First-principles data

[a learned potential, on a structure that the potential relaxed and DFT didn't] Ta2Ni4OsIr2Se (space group Immm, #71): V_MLIP (MLIP-relaxed geometry, not DFT-relaxed) = 14.45 Å³/atom, MLFF formation energy E_form of the MLFF-optimised structure without DFT re-optimisation = -0.403 eV atom⁻¹, MLP-predicted formation energy with respect to competing phases for a structure relaxed by the MLP only, without DFT = 60 meV atom⁻¹
[a learned potential, on a structure that the potential relaxed and DFT didn't] Mn3F8 (space group P2_12_12, #18): V_MLIP (MLIP-relaxed geometry, not DFT-relaxed) = 13.00 Å³/atom, MLFF formation energy E_form of the MLFF-optimised structure without DFT re-optimisation = -2.765 eV atom⁻¹, MLP-predicted formation energy with respect to competing phases for a structure relaxed by the MLP only, without DFT = 20 meV atom⁻¹
[a learned potential, on a structure that the potential relaxed and DFT didn't] BaSiB2O6 (space group R-3, #148): V_MLIP (MLIP-relaxed geometry, not DFT-relaxed) = 10.86 Å³/atom, MLFF formation energy E_form of the MLFF-optimised structure without DFT re-optimisation = -3.017 eV atom⁻¹, MLP-predicted formation energy with respect to competing phases for a structure relaxed by the MLP only, without DFT = 108 meV atom⁻¹
[a learned potential, on a structure that the potential relaxed and DFT didn't] AgCdAs (space group Pnma, #62): V_MLIP (MLIP-relaxed geometry, not DFT-relaxed) = 20.08 Å³/atom, MLFF formation energy E_form of the MLFF-optimised structure without DFT re-optimisation = 0.005 eV atom⁻¹, MLP-predicted formation energy with respect to competing phases for a structure relaxed by the MLP only, without DFT = 98 meV atom⁻¹